We ran r²SCAN+rVV10 on the reaction O-H* + MoOF4 → O-MoOF3* + HF at a full inhibitor layer of (dimethylamino)trimethylsilane (bound by SiMe3(NMe2) + H* → SiC3H9* + C2H7N; 2.8 per nm²), less one molecule per cell, on a-SiO2 with an OH site density of 4.1 sites/nm² (lateral cell area: 1.45 nm²) (remark: not checked against measurements; one patch of a glass that a learned potential made; the slab has a lower form) and found that its E_TS − E(separated reactants) is 0.16 eV, its transition-state energy relative to the adsorbed state is 1.00 eV, its ΔE_TS = E_TS(with inhibitor) − E_TS(without inhibitor), best site on each surface is 0.75 eV, its reaction energy to the adsorbed products, relative to the separated reactants is -0.63 eV and its ΔE, separated reactants → separated products is 0.15 eV.